At the PW91 level, the (112̄0) InGaPAs surface [R3m] (8.1 Å film) shows a γ_surf of 0.48 J/m². According to PET-OMAD-S (machine-learned potential), the (110) cubic ZnTe surface (19.3 Å film) has a γ_surf of 0.32 J/m². In experiments on the (110) surface of ZnTe (F-43m), the surface energy is 0.56 J/m² ((110) face, fracture energy, fracture experiments). According to PBEsol, the (101) surface plane of silver oxide AgO [P4₂/mmc] (11.1 Å film) has a γ_surf of 0.55 J/m². At the r²SCAN level, the (112̄0) surface plane of gallium aluminum arsenide Ga₂AlAs₃ [P3m1] (4.1 Å film) (remark: doubtful: it includes the strain energy of another functional's geometry) shows a γ_surf of 0.60 J/m².